C2 Hf2 N1 Ta1 (R3̄m), (011̄8)-oriented surface by r2SCAN meta-GGA -> γ_surf 2.1 J m⁻²
Hf1 La3 O12 Sr1 Y3 (P1), (110)-oriented surface by r2SCAN meta-GGA -> γ_surf 1.3 J m⁻²
SrLa5Ni2N6 (P4mm), (100) surface by r2SCAN meta-GGA -> γ_surf 0.8 J m⁻²
Co1 Si2 Y1 (R3̄m), (0001)-oriented surface, no spin by r2SCAN meta-GGA -> γ_surf 1.7 J m⁻²